First-principles data

- low-density a-InGaZnO4 model with ρ = 5.53 g·cm⁻³, In atom (bonded to 4 O and 1 H; to 5 O without the defect; 2.18 Å from the defect) at an O vacancy holding one H (charge +1; as H on metal; the missing O was bonded to 1 In and 2 Ga; nearest metals Ga at 1.8 Å, Ga at 1.8 Å, In at 2.2 Å, Zn at 3.4 Å and In at 3.4 Å): HSE06 on r2SCAN geometries (remark: such values missed their lab check, which had only other elements; a learned potential made the glass) ¹¹⁵In quadrupole coupling C_Q (eQV_zz/h) 408 MHz